Relaxed structures from a DFT study of these cases:
- Al on Si's site with added H near the interface of SiO2 on the polar faces of 4H-SiC
- Al on Si's site near the interface of SiO2 on the polar faces of 4H-SiC

They can include metastable forms and reference structures, such as a clean host or a free molecule. Learned potentials proposed many of the starting structures, and made any amorphous part.

A periodic cell (AlC91H9O63Si119, charge +2), relaxed in r2SCAN:
283
Lattice="11.0972 0 0 -0.4268 11.089 0 -0.8096 0.6209 25.9901" pbc="T T T"
C 4.054 4.63 0.494
C 4.924 1.631 0.636
C 3.166 7.622 0.612
C 10.848 0.106 0.748
C 7.959 1.039 0.714
C 1.88 2.379 0.749
C 0.962 5.29 0.702
C 6.157 6.858 0.687
C 8.275 9.023 0.689
C 2.313 10.559 0.743
C 10.008 3.043 0.77
C 7.026 3.883 0.763
C 9.185 6.056 0.788
C 0.182 8.285 0.788
C 5.298 9.813 0.768
Si 3.618 2.898 1.222
Si 2.75 5.856 1.155
Si 7.025 10.322 1.249
Si 6.583 2.171 1.333
Si 5.728 5.127 1.277
Si 7.846 7.326 1.338
Si 4.87 8.084 1.315
Si 1.894 8.821 1.327
Si 4.025 11.043 1.347
Si 1.453 0.658 1.366
Si 0.594 3.572 1.373
Si 8.73 4.308 1.373
Si -0.228 6.591 1.425
Si 9.977 9.501 1.362
Si 9.629 1.36 1.48
C 2.746 5.836 3.114
C 6.59 2.144 3.222
C 3.614 2.893 3.157
C 8.734 4.346 3.249
C 5.723 5.103 3.182
C 7.876 7.31 3.225
C 4.873 8.066 3.202
C 1.902 8.803 3.219
C 10 9.517 3.248
C 7.032 10.308 3.176
C 4.03 11.031 3.231
C 1.465 0.665 3.252
C 9.6 1.38 3.318
C 0.614 3.604 3.254
C -0.22 6.564 3.275
Si 6.164 0.424 3.85
Si 3.179 1.175 3.85
Si 5.302 3.381 3.833
Si 2.334 4.122 3.815
Si 7.431 5.58 3.832
Si 4.444 6.336 3.81
Si 1.5 7.073 3.841
Si 6.582 8.572 3.811
Si 0.205 1.891 3.915
Si 8.292 2.622 3.876
Si 10.44 4.838 3.885
Si 9.586 7.804 3.869
Si 3.602 9.305 3.854
Si 0.617 10.025 3.873
Si 8.723 10.748 3.887
C 6.164 0.409 5.748
C 5.307 3.373 5.739
C 2.337 4.12 5.734
C 7.438 5.571 5.731
C 4.451 6.334 5.719
C 1.503 7.073 5.732
C 6.592 8.555 5.716
C 3.18 1.166 5.756
C 0.196 1.893 5.794
C 8.289 2.613 5.755
C 10.437 4.846 5.769
C 9.599 7.802 5.758
C 3.606 9.3 5.752
C 0.619 10.026 5.772
C 8.725 10.749 5.775
Si 7.889 7.293 6.261
Si 1.479 0.666 6.405
Si 9.577 1.393 6.388
Si 6.579 2.13 6.376
Si 3.605 2.885 6.386
Si 0.63 3.625 6.386
Si 8.723 4.335 6.372
Si 5.719 5.101 6.357
Si 2.758 5.837 6.382
Si -0.2 6.573 6.377
Si 4.869 8.056 6.36
Si 1.907 8.796 6.39
Si 10.013 9.532 6.399
Si 7.017 10.284 6.386
Si 4.032 11.021 6.39
H 7.033 8.155 7.769
C 8.689 4.291 8.229
C 5.715 5.096 8.247
C -0.149 6.616 8.231
C 7.74 7.441 8.2
C 1.477 0.674 8.296
C 9.573 1.383 8.271
C 6.558 2.115 8.265
C 3.602 2.881 8.287
C 0.631 3.632 8.274
C 2.762 5.84 8.282
C 4.869 8.06 8.271
C 1.911 8.813 8.281
C 10.021 9.54 8.288
C 7.013 10.289 8.294
C 4.03 11.019 8.289
Si 6.983 3.838 8.834
Al 9.155 6.116 8.802
Si 7.863 0.927 8.926
Si 4.869 1.645 8.948
Si 1.899 2.403 8.936
Si 10.014 3.113 8.854
Si 4.018 4.597 8.926
Si 1.048 5.359 8.917
Si 6.088 6.791 8.939
Si 3.171 7.57 8.925
Si 0.215 8.302 8.909
Si 5.297 9.788 8.94
Si 2.331 10.527 8.926
Si -0.656 11.273 8.923
Si 8.334 9.116 8.963
C 10.038 3.104 10.748
C 6.977 3.849 10.699
C 7.872 0.926 10.838
C 1.9 2.413 10.841
C 4.028 4.61 10.833
C 1.044 5.35 10.833
C 9.145 6.139 10.753
C 6.153 6.829 10.809
C 3.186 7.571 10.832
C 0.193 8.303 10.802
C 8.295 9.061 10.828
C 5.305 9.786 10.84
C 2.324 10.528 10.814
C -0.67 11.28 10.813
C 4.872 1.652 10.876
Si 8.703 4.389 11.089
Si 1.47 0.68 11.433
Si 5.752 5.09 11.408
Si -0.265 6.574 11.42
Si 7.87 7.316 11.412
Si 1.891 8.806 11.442
Si 10.021 9.55 11.429
Si 9.579 1.423 11.479
Si 6.595 2.163 11.467
Si 3.594 2.903 11.522
Si 0.604 3.632 11.48
Si 2.755 5.849 11.475
Si 4.886 8.068 11.491
Si 7.01 10.29 11.469
Si 4.013 11.002 11.502
C 8.765 4.316 12.851
C 1.478 0.677 13.285
C 5.817 5.074 13.28
C -0.277 6.537 13.327
C 7.898 7.273 13.306
C 1.879 8.797 13.313
C 10.019 9.555 13.291
C 6.618 2.171 13.396
C 0.574 3.622 13.427
C 2.786 5.858 13.378
C 4.918 8.055 13.425
C 7.02 10.279 13.35
C 4.018 10.979 13.417
C 9.589 1.441 13.451
C 3.586 2.921 13.48
Si 7.617 5.457 13.801
Si 8.352 2.841 13.89
Si 10.226 4.798 13.866
Si 4.551 6.3 13.95
Si 1.427 7.077 13.93
Si 9.598 7.816 13.884
Si 0.62 10.047 13.919
Si 6.163 0.424 13.994
Si 3.164 1.147 13.991
Si 0.232 1.871 14.024
Si 5.349 3.409 13.991
Si 6.653 8.534 13.998
Si 8.73 10.77 13.963
Si 2.252 4.196 14.075
Si 3.552 9.218 14.065
C 8.707 4.407 15.106
H 1.268 7.151 15.376
O 9.53 7.945 15.509
O 6.048 0.431 15.601
O 2.96 1.028 15.617
O 5.526 3.627 15.613
O 4.803 6.157 15.569
O 6.986 8.566 15.622
O 0.672 10.218 15.559
O 8.733 10.519 15.589
O 0.437 1.665 15.677
O 1.982 4.485 15.68
O 3.324 8.937 15.672
H 8.661 4.445 16.197
Si 8.483 9.012 16.172
Si 1.536 0.549 16.258
Si 5.187 4.911 16.552
H 10.421 1.771 17.146
Si 2.393 5.129 17.128
O 2.442 6.744 17.111
Si 3.079 8.242 17.143
Si 6.225 0.741 17.17
O 7.456 1.778 17.307
O 3.874 4.557 17.418
O 6.277 5.283 17.673
O 8.755 8.968 17.733
O 4.89 1.447 17.767
O 4.546 8.172 17.797
O 6.089 10.394 17.875
O 1.229 11.511 17.852
O 10.012 1.517 17.983
O 2.088 9.109 18.082
O 1.493 4.569 18.346
Si 8.601 2.158 18.389
O 8.727 3.784 18.483
O 8.955 6.485 18.694
Si 5.581 9.059 18.654
Si 8.391 7.983 18.963
Si 1.474 10.324 18.964
O 6.779 8.056 19.062
Si 4.562 2.21 19.167
O 2.999 2.598 19.291
Si 5.894 5.035 19.276
O 5.498 3.478 19.422
Si 8.714 5.075 19.471
Si 1.884 3.69 19.67
O 0.052 10.017 19.651
O 8.133 1.477 19.782
H 4.842 5.929 19.75
O 4.846 9.551 19.99
O 7.247 5.222 20.143
O 0.536 2.975 20.217
O 2.497 10.664 20.193
O 4.967 1.158 20.316
O 9.046 8.579 20.3
O 9.819 4.86 20.622
Si 4.052 10.758 20.685
Si 10.081 9.702 20.821
O 2.431 4.651 20.888
Si 8.655 1.177 21.276
Si -0.516 3.597 21.295
O 9.237 10.995 21.305
O 9.511 2.482 21.736
O 1.049 6.712 21.748
O -0.233 9.05 22.085
O 7.345 0.934 22.22
Si 1.64 5.257 22.17
O 4.513 10.654 22.238
O 0.396 4.232 22.503
Si 0.19 7.653 22.743
Si 5.617 11.518 23.064
O 9.958 6.807 23.189
O 2.517 5.523 23.512
O 5.218 1.562 23.841
O 1.13 7.92 24.047
O 8.818 4.464 24.093
O 4.104 3.701 24.216
O 9.76 2.03 24.311
O 5.08 5.984 24.308
O 3.935 8.18 24.26
O 6.685 8.235 24.274
O 2.393 10.118 24.328
O 8.71 10.367 24.325
O 6.156 10.649 24.311
O -0.004 11.231 24.321
O 2.608 1.591 24.359
Si 9.583 5.879 24.441
Si 3.672 5.177 24.587
Si 4.066 2.204 24.733
Si 2.437 8.56 24.744
Si 5.319 7.51 24.8
Si 7.314 9.666 24.817
Si 1.496 11.319 24.883
Si 9.63 11.62 24.866
Si 8.791 3.12 25.026
O 7.437 2.138 25.318
O -0.108 5.679 25.28
O 8.556 6.77 25.35
H 0.987 3.014 25.643
H 6.245 4.491 25.657
H -0.649 8.858 25.683
H 4.455 10.446 25.665

A periodic cell (AlC91H9O63Si119, charge +1, net moment 1 μB), relaxed in HSE06:
283
Lattice="11.0972 0 0 -0.4268 11.089 0 -0.8096 0.6209 25.9901" pbc="T T T"
C 4.058 4.628 0.512
C 3.166 7.619 0.636
C 7.963 1.042 0.741
C 4.933 1.629 0.658
C 0.969 5.293 0.731
C 6.154 6.857 0.713
C 8.272 9.025 0.713
C 10.851 0.108 0.778
C 1.886 2.376 0.775
C 10.014 3.045 0.803
C 7.032 3.884 0.789
C 9.184 6.061 0.815
C 0.182 8.284 0.816
C 5.304 9.812 0.791
C 2.317 10.556 0.771
Si 3.627 2.892 1.241
Si 2.751 5.845 1.175
Si 5.734 5.122 1.296
Si 4.873 8.08 1.335
Si 1.894 8.814 1.349
Si 7.033 10.323 1.274
Si 1.459 0.656 1.391
Si 6.594 2.17 1.357
Si 0.606 3.573 1.395
Si 8.738 4.312 1.397
Si -0.225 6.577 1.442
Si 7.853 7.315 1.353
Si 9.981 9.495 1.382
Si 4.033 11.038 1.368
Si 9.634 1.358 1.506
C 2.751 5.835 3.13
C 6.591 2.144 3.245
C 3.618 2.892 3.172
C 5.725 5.103 3.2
C 7.876 7.311 3.243
C 4.874 8.066 3.221
C 1.905 8.801 3.238
C 7.034 10.309 3.197
C 4.034 11.03 3.249
C 1.468 0.662 3.272
C 9.603 1.38 3.341
C 0.618 3.603 3.275
C 8.736 4.347 3.271
C -0.218 6.563 3.297
C 10 9.516 3.267
Si 5.307 3.379 3.845
Si 2.339 4.12 3.826
Si 7.435 5.578 3.844
Si 4.446 6.333 3.821
Si 1.502 7.066 3.849
Si 6.587 8.57 3.822
Si 6.168 0.423 3.862
Si 3.183 1.173 3.86
Si 0.21 1.89 3.927
Si 8.296 2.621 3.89
Si 10.444 4.837 3.9
Si 9.59 7.798 3.879
Si 3.605 9.302 3.864
Si 0.619 10.021 3.883
Si 8.726 10.745 3.9
C 2.339 4.119 5.742
C 7.44 5.57 5.745
C 4.453 6.333 5.731
C 1.504 7.07 5.74
C 6.593 8.555 5.728
C 6.166 0.409 5.759
C 3.183 1.166 5.765
C 0.199 1.892 5.804
C 8.292 2.614 5.768
C 5.309 3.374 5.751
C 10.439 4.844 5.782
C 9.601 7.8 5.769
C 3.608 9.299 5.762
C 0.62 10.024 5.781
C 8.726 10.748 5.786
Si 7.891 7.292 6.265
Si 1.48 0.664 6.405
Si 9.578 1.391 6.39
Si 6.581 2.13 6.378
Si 3.607 2.886 6.388
Si 0.634 3.624 6.388
Si 8.726 4.333 6.381
Si 5.722 5.102 6.361
Si 2.76 5.838 6.383
Si -0.195 6.572 6.378
Si 4.872 8.056 6.362
Si 1.908 8.793 6.39
Si 10.012 9.529 6.4
Si 7.019 10.283 6.388
Si 4.034 11.02 6.391
H 7.025 8.16 7.765
C 8.689 4.291 8.241
C -0.15 6.616 8.229
C 7.735 7.446 8.204
C 1.478 0.673 8.297
C 9.575 1.384 8.272
C 6.558 2.116 8.268
C 3.602 2.88 8.289
C 0.63 3.631 8.274
C 5.716 5.096 8.254
C 2.762 5.838 8.284
C 4.868 8.059 8.274
C 1.911 8.812 8.283
C 10.021 9.539 8.29
C 7.014 10.29 8.297
C 4.03 11.018 8.291
Si 10.016 3.11 8.846
Si 6.983 3.837 8.83
Al 9.158 6.119 8.8
Si 7.863 0.928 8.917
Si 4.867 1.646 8.941
Si 1.899 2.404 8.927
Si 4.017 4.598 8.919
Si 1.047 5.361 8.906
Si 6.087 6.794 8.935
Si 3.169 7.569 8.918
Si 0.213 8.3 8.899
Si 5.297 9.789 8.934
Si 2.33 10.526 8.918
Si -0.658 11.271 8.912
Si 8.332 9.117 8.955
C 10.029 3.111 10.745
C 6.971 3.851 10.705
C 7.869 0.927 10.83
C 1.898 2.413 10.833
C 4.022 4.608 10.826
C 1.04 5.351 10.823
C 9.139 6.14 10.759
C 6.149 6.832 10.806
C 3.183 7.572 10.826
C 0.19 8.303 10.795
C 8.293 9.061 10.821
C 5.302 9.787 10.835
C 2.322 10.528 10.808
C -0.671 11.28 10.804
C 4.868 1.651 10.872
Si 8.705 4.386 11.039
Si 1.469 0.679 11.414
Si 6.59 2.157 11.449
Si 5.745 5.092 11.389
Si -0.263 6.575 11.402
Si 7.868 7.317 11.399
Si 1.891 8.805 11.425
Si 10.02 9.549 11.41
Si 9.58 1.42 11.455
Si 3.591 2.902 11.507
Si 0.606 3.63 11.457
Si 2.752 5.849 11.457
Si 4.882 8.069 11.478
Si 7.007 10.29 11.454
Si 4.011 11.001 11.489
C 8.752 4.331 12.853
C 1.474 0.679 13.269
C 5.804 5.081 13.262
C -0.279 6.541 13.31
C 7.888 7.285 13.293
C 1.874 8.8 13.299
C 10.016 9.556 13.274
C 7.013 10.283 13.337
C 9.587 1.438 13.428
C 6.611 2.172 13.378
C 0.573 3.621 13.407
C 2.78 5.862 13.361
C 4.91 8.06 13.414
C 4.013 10.981 13.41
C 3.582 2.923 13.469
Si 7.589 5.483 13.744
Si 8.344 2.81 13.844
Si 10.252 4.806 13.827
Si 4.543 6.305 13.928
Si 1.427 7.08 13.908
Si 9.594 7.817 13.86
Si 0.617 10.048 13.895
Si 8.726 10.763 13.939
Si 6.158 0.424 13.977
Si 3.157 1.148 13.973
Si 0.229 1.869 14.001
Si 5.345 3.414 13.969
Si 6.648 8.539 13.978
Si 3.546 9.219 14.048
Si 2.251 4.2 14.052
C 8.722 4.389 15.007
H 1.267 7.15 15.355
O 4.798 6.159 15.547
O 9.524 7.939 15.485
O 0.665 10.218 15.535
O 6.058 0.45 15.587
O 2.946 1.03 15.598
O 5.535 3.639 15.589
O 6.984 8.569 15.601
O 8.733 10.511 15.564
O 0.426 1.66 15.655
O 1.974 4.493 15.658
O 3.318 8.938 15.658
H 8.626 4.444 16.097
Si 8.48 9.005 16.142
Si 1.525 0.544 16.233
Si 5.181 4.915 16.525
H 10.408 1.783 17.111
Si 2.39 5.135 17.101
O 2.442 6.749 17.089
Si 3.07 8.248 17.126
Si 6.22 0.75 17.156
O 7.456 1.772 17.316
O 3.869 4.56 17.387
O 4.889 1.466 17.746
O 6.264 5.282 17.653
O 8.748 8.952 17.703
O 4.529 8.191 17.797
O 1.218 11.493 17.828
O 6.066 10.404 17.863
O 10.015 1.546 17.958
O 2.07 9.098 18.067
O 1.5 4.587 18.329
Si 8.605 2.165 18.385
O 8.712 3.792 18.467
Si 5.572 9.071 18.648
O 8.945 6.484 18.698
Si 8.385 7.986 18.945
Si 1.47 10.318 18.95
O 6.774 8.071 19.043
Si 4.549 2.219 19.147
O 2.99 2.611 19.271
Si 5.879 5.038 19.254
O 5.48 3.487 19.408
Si 8.7 5.072 19.468
Si 1.884 3.71 19.656
H 4.83 5.937 19.725
O 0.061 10.017 19.661
O 8.165 1.487 19.784
O 4.857 9.56 19.992
O 7.229 5.222 20.124
O 0.535 2.998 20.192
O 2.506 10.659 20.164
O 4.955 1.164 20.288
O 9.044 8.587 20.272
O 9.792 4.839 20.622
Si 4.054 10.768 20.677
Si 10.084 9.689 20.823
O 2.434 4.662 20.873
Si 8.669 1.171 21.281
Si -0.51 3.594 21.29
O 9.235 10.978 21.301
O 9.544 2.46 21.739
O 1.055 6.702 21.764
O -0.245 9.016 22.079
O 7.347 0.94 22.207
Si 1.655 5.25 22.174
O 4.518 10.682 22.225
O 0.413 4.222 22.483
Si 0.194 7.635 22.766
Si 5.626 11.529 23.069
O 9.975 6.787 23.223
O 2.535 5.497 23.509
O 5.226 1.567 23.848
O 8.832 4.458 24.129
O 1.144 7.919 24.052
O 4.116 3.696 24.24
O 9.757 2.027 24.339
O 5.076 5.989 24.328
O 3.933 8.181 24.287
O 6.676 8.243 24.304
O 6.169 10.651 24.299
O 2.626 1.58 24.384
O 2.383 10.114 24.353
O 8.713 10.372 24.36
O 0 11.245 24.352
Si 9.593 5.872 24.49
Si 3.678 5.171 24.612
Si 4.079 2.201 24.761
Si 5.316 7.511 24.833
Si 2.438 8.56 24.775
Si 7.314 9.671 24.845
Si 1.499 11.32 24.917
Si 9.633 11.625 24.904
Si 8.797 3.118 25.067
O -0.098 5.66 25.312
O 7.447 2.14 25.359
O 8.558 6.76 25.375
H 0.994 3.005 25.671
H 6.253 4.492 25.685
H -0.647 8.859 25.712
H 4.464 10.445 25.689

A periodic cell (AlC91H9O63Si119, charge +1, net moment 1 μB), relaxed in HSE06:
283
Lattice="11.0972 0 0 -0.4268 11.089 0 -0.8096 0.6209 25.9901" pbc="T T T"
C 4.058 4.632 0.511
C 3.164 7.624 0.634
C 7.961 1.047 0.742
C 4.932 1.633 0.657
C 0.967 5.299 0.733
C 6.152 6.862 0.712
C 8.27 9.03 0.713
C 10.848 0.112 0.78
C 1.884 2.38 0.774
C 10.011 3.05 0.806
C 7.03 3.889 0.79
C 9.181 6.066 0.817
C 0.178 8.288 0.816
C 5.302 9.817 0.79
C 2.315 10.562 0.768
Si 3.626 2.897 1.239
Si 2.751 5.849 1.171
Si 5.734 5.128 1.299
Si 4.871 8.085 1.335
Si 1.892 8.82 1.344
Si 7.031 10.328 1.276
Si 1.456 0.661 1.389
Si 6.593 2.175 1.358
Si 0.604 3.578 1.395
Si 8.734 4.318 1.4
Si -0.229 6.583 1.444
Si 7.85 7.321 1.355
Si 9.977 9.499 1.384
Si 4.031 11.043 1.367
Si 9.631 1.363 1.508
C 2.753 5.838 3.125
C 6.59 2.15 3.246
C 3.618 2.897 3.171
C 5.727 5.109 3.203
C 7.871 7.318 3.242
C 4.872 8.072 3.22
C 1.902 8.807 3.232
C 7.03 10.314 3.196
C 4.031 11.036 3.248
C 1.465 0.666 3.271
C 9.6 1.385 3.344
C 0.617 3.606 3.275
C 8.732 4.354 3.276
C -0.222 6.569 3.302
C 9.995 9.519 3.268
Si 5.307 3.386 3.846
Si 2.34 4.123 3.822
Si 4.45 6.34 3.821
Si 1.507 7.072 3.832
Si 6.585 8.575 3.83
Si 6.166 0.428 3.862
Si 3.181 1.177 3.858
Si 0.207 1.892 3.926
Si 8.294 2.628 3.893
Si 10.442 4.837 3.894
Si 7.435 5.593 3.86
Si 9.576 7.803 3.887
Si 3.602 9.307 3.863
Si 0.614 10.023 3.88
Si 8.72 10.748 3.902
C 2.343 4.123 5.74
C 4.46 6.341 5.73
C 1.521 7.075 5.724
C 6.58 8.571 5.726
C 6.161 0.416 5.757
C 3.178 1.17 5.764
C 0.197 1.894 5.805
C 8.292 2.624 5.773
C 5.31 3.38 5.75
C 10.443 4.846 5.782
C 7.442 5.595 5.758
C 9.584 7.802 5.778
C 3.6 9.304 5.761
C 0.615 10.024 5.779
C 8.718 10.75 5.788
Si -0.178 6.589 6.294
Si 1.477 0.663 6.402
Si 9.574 1.39 6.388
Si 6.578 2.134 6.377
Si 3.611 2.888 6.386
Si 0.643 3.623 6.383
Si 8.718 4.35 6.381
Si 5.732 5.108 6.362
Si 2.776 5.838 6.374
Si 7.848 7.335 6.362
Si 4.878 8.07 6.365
Si 1.903 8.796 6.382
Si 10.004 9.526 6.397
Si 7.004 10.279 6.394
Si 4.029 11.023 6.387
H 10.367 5.627 8.14
C -0.098 6.535 8.194
C 7.759 7.423 8.215
C 1.47 0.656 8.295
C 9.577 1.372 8.27
C 6.557 2.115 8.267
C 3.608 2.878 8.289
C 0.646 3.622 8.276
C 8.712 4.281 8.255
C 5.738 5.11 8.254
C 2.807 5.831 8.279
C 4.85 8.076 8.265
C 1.87 8.767 8.281
C 9.991 9.512 8.288
C 6.992 10.301 8.289
C 4.012 11.009 8.287
Si 6.986 3.834 8.83
Si 7.861 0.919 8.913
Si 4.865 1.636 8.937
Si 1.909 2.384 8.926
Si 10.029 3.086 8.854
Si 4.056 4.593 8.918
Si 1.156 5.312 8.93
Al 8.946 6.13 8.919
Si 6.124 6.855 8.883
Si 3.177 7.564 8.919
Si 0.163 8.288 8.919
Si 8.258 9.065 8.901
Si 5.292 9.787 8.92
Si 2.313 10.504 8.915
Si -0.67 11.246 8.908
C 10.043 3.089 10.743
C 6.978 3.84 10.705
C 7.871 0.918 10.827
C 1.904 2.4 10.833
C 4.035 4.601 10.827
C 1.059 5.337 10.831
C 9.152 6.108 10.827
C 6.156 6.833 10.789
C 3.186 7.563 10.826
C 0.181 8.28 10.798
C 8.284 9.046 10.803
C 5.3 9.782 10.828
C 2.317 10.513 10.804
C -0.671 11.262 10.8
C 4.867 1.641 10.868
Si 8.716 4.335 11.064
Si 1.468 0.665 11.41
Si 9.582 1.402 11.448
Si 6.589 2.146 11.442
Si 5.758 5.097 11.384
Si -0.248 6.555 11.426
Si 7.86 7.317 11.418
Si 1.891 8.792 11.424
Si 10.001 9.534 11.401
Si 7.007 10.277 11.444
Si 3.597 2.894 11.506
Si 0.613 3.613 11.463
Si 2.772 5.842 11.467
Si 4.892 8.063 11.471
Si 4.011 10.99 11.483
C 8.751 4.355 12.869
C 1.473 0.674 13.265
C 5.811 5.083 13.262
C -0.269 6.538 13.326
C 7.888 7.289 13.309
C 1.874 8.795 13.296
C 10.014 9.551 13.268
C 7.013 10.281 13.332
C 9.587 1.437 13.423
C 6.611 2.17 13.373
C 0.573 3.619 13.412
C 2.787 5.858 13.368
C 4.913 8.058 13.412
C 4.012 10.977 13.405
C 3.584 2.919 13.468
Si 8.341 2.802 13.833
Si 10.253 4.808 13.846
Si 7.595 5.486 13.77
Si 4.551 6.304 13.93
Si 1.437 7.078 13.919
Si 9.596 7.817 13.867
Si 0.616 10.044 13.89
Si 8.724 10.759 13.934
Si 6.158 0.42 13.973
Si 3.158 1.143 13.97
Si 0.23 1.865 14
Si 5.348 3.415 13.965
Si 6.648 8.541 13.985
Si 3.548 9.215 14.044
Si 2.255 4.196 14.055
C 8.722 4.398 15.022
H 1.282 7.153 15.364
O 4.806 6.159 15.549
O 9.529 7.944 15.491
O 0.663 10.212 15.53
O 6.059 0.452 15.583
O 2.945 1.023 15.595
O 5.539 3.636 15.585
O 6.984 8.576 15.608
O 8.736 10.513 15.56
O 0.425 1.654 15.653
O 1.974 4.49 15.66
O 3.317 8.934 15.654
H 8.629 4.357 16.113
Si 8.482 9.01 16.145
Si 1.525 0.537 16.23
Si 5.186 4.911 16.525
H 10.409 1.778 17.112
Si 2.394 5.131 17.103
O 2.449 6.745 17.091
Si 3.072 8.245 17.124
Si 6.22 0.753 17.153
O 7.46 1.772 17.313
O 3.873 4.554 17.385
O 4.891 1.472 17.741
O 6.268 5.277 17.654
O 8.752 8.959 17.706
O 4.532 8.193 17.793
O 1.218 11.488 17.825
O 6.064 10.408 17.862
O 10.017 1.544 17.96
O 2.071 9.095 18.064
O 1.504 4.584 18.33
Si 8.606 2.164 18.385
O 8.715 3.791 18.465
Si 5.574 9.072 18.645
O 8.947 6.485 18.696
Si 8.387 7.988 18.945
Si 1.471 10.315 18.948
O 6.776 8.072 19.039
Si 4.551 2.218 19.145
O 2.992 2.608 19.273
Si 5.882 5.037 19.255
O 5.48 3.487 19.412
Si 8.703 5.073 19.465
Si 1.886 3.708 19.659
H 4.834 5.938 19.723
O 0.062 10.014 19.66
O 8.164 1.487 19.783
O 4.858 9.557 19.991
O 7.232 5.222 20.123
O 0.536 2.996 20.193
O 2.508 10.657 20.161
O 4.959 1.16 20.281
O 9.044 8.587 20.273
O 9.796 4.84 20.619
Si 4.055 10.765 20.675
Si 10.085 9.689 20.823
O 2.434 4.662 20.875
Si 8.669 1.171 21.281
Si -0.509 3.594 21.29
O 9.237 10.98 21.299
O 9.543 2.462 21.738
O 1.054 6.702 21.764
O -0.244 9.018 22.079
O 7.347 0.94 22.206
Si 1.654 5.251 22.175
O 4.519 10.683 22.223
O 0.413 4.222 22.483
Si 0.194 7.636 22.767
Si 5.625 11.53 23.067
O 9.973 6.79 23.224
O 2.534 5.499 23.51
O 5.224 1.57 23.843
O 8.829 4.463 24.131
O 1.145 7.921 24.051
O 4.119 3.701 24.24
O 9.754 2.033 24.341
O 5.075 5.995 24.326
O 3.933 8.187 24.286
O 6.675 8.248 24.304
O 2.379 10.119 24.35
O 6.167 10.655 24.3
O 2.625 1.586 24.382
O 8.711 10.377 24.36
O -0.003 11.252 24.351
Si 9.59 5.877 24.492
Si 3.679 5.175 24.612
Si 4.079 2.205 24.759
Si 5.315 7.517 24.833
Si 2.438 8.565 24.773
Si 7.313 9.675 24.846
Si 1.497 11.326 24.915
Si 9.63 11.63 24.905
Si 8.794 3.123 25.069
O -0.101 5.665 25.314
O 7.444 2.146 25.36
O 8.555 6.765 25.378
H 0.992 3.009 25.67
H 6.252 4.498 25.686
H -0.654 8.862 25.712
H 4.463 10.45 25.688
